PBEsol run on sinoite (N2OSi2), (010) surface, film 11.1 angstroms in thickness (remark: doubtful: it includes the strain energy of another functional's geometry) finished: specific surface energy = 2.14 J/m²
PBE run on Co3Pd(100) slab (Imm2), film 3.9 angstroms in thickness (remark: doubtful: it includes the strain energy of another functional's geometry) finished: specific surface energy = 2.40 J/m²
PBEsol run on Ge2Si2VW(110) slab (P4/mmm), film 4.6 angstroms in thickness finished: specific surface energy = 1.92 J/m²
PBEsol run on NiPd3(001) slab (C2/c), film 8.8 angstroms in thickness finished: specific surface energy = 1.74 J/m²
SevenNet-l3i5 (machine-learned potential) run on SiZr2(101) slab (I4/mcm), film 8.2 angstroms in thickness finished: specific surface energy = 1.70 J/m²
PBE run on rutile O2Sn(001) slab (P42/mnm), film 8.1 angstroms in thickness finished: specific surface energy = 1.86 J/m²
MACE-MPA-0 (machine-learned potential) run on AuCuSn2 (Imm2), (010) surface, 10.7 Å film finished: specific surface energy = 0.76 J/m²
PBE run on Rb2S3(100) slab (Cmc21), film 11.0 angstroms in thickness (remark: doubtful: it includes the strain energy of another functional's geometry) finished: specific surface energy = 0.28 J/m²
PBE run on rhombohedral Bi (R-3m), (10-11) surface, 18.9 Å film finished: specific surface energy = 0.32 J/m²; vs measured: Bi (phase not stated): mean surface energy 0.501 J/m² (509 to 518 K)
MACE-MPA-0 (machine-learned potential) run on LaFeSi (P4/nmm), (100) surface, 10.1 Å film finished: specific surface energy = 1.16 J/m²
r2SCAN run on CTaV(11-20) slab (P3m1), film 7.5 angstroms in thickness (remark: doubtful: it includes the strain energy of another functional's geometry) finished: specific surface energy = 3.55 J/m²
revPBE run on CdSSeZn(11-20) slab (P3m1), film 8.2 angstroms in thickness (remark: doubtful: it includes the strain energy of another functional's geometry) finished: specific surface energy = 0.20 J/m²
vdW-DF-C09 run on IrSi2(111) slab (Fm-3m), film 16.4 angstroms in thickness (remark: doubtful: it includes the strain energy of another functional's geometry) finished: specific surface energy = 1.48 J/m²
PBE run on InNi2Sb(100) slab (Pmn21), film 7.6 angstroms in thickness finished: specific surface energy = 1.01 J/m²
CHGNet 0.3.0 (machine-learned potential) run on MnP (Pnma), (100) surface, 5.1 Å film finished: specific surface energy = 1.36 J/m²
WC run on AsNb2P(010) slab (Imm2), film 6.8 angstroms in thickness (remark: doubtful: it includes the strain energy of another functional's geometry) finished: specific surface energy = 2.69 J/m²
PET-OMAD-S (machine-learned potential) run on HfTiC2 (Pmmn), (010) surface, 6.8 Å film finished: specific surface energy = 1.90 J/m²
PBE run on fluorite-type CoSi2(111) slab, film 12.4 angstroms in thickness finished: specific surface energy = 1.46 J/m²
PET-OMat-S (machine-learned potential) run on CGe2Si(11-20) slab (P3m1), film 5.3 angstroms in thickness finished: specific surface energy = 0.69 J/m²
PBE run on TaW(110) slab (Pm-3m), film 9.2 angstroms in thickness finished: specific surface energy = 2.83 J/m²
PBEsol run on Nb2W (Fmmm), (001) surface, 6.9 Å film finished: specific surface energy = 2.47 J/m²
PET-OMat-S+D3(BJ) (machine-learned potential) run on Al2AsSb(11-20) slab (R3m), film 8.5 angstroms in thickness finished: specific surface energy = 0.77 J/m²
SevenNet-l3i5 (machine-learned potential) run on C2SiTa(11-20) slab (R3m), film 9.6 angstroms in thickness finished: specific surface energy = 1.76 J/m²
MACE-MPA-0 (machine-learned potential) run on VN (P63/mmc), (10-10) surface, 9.5 Å film finished: specific surface energy = 1.20 J/m²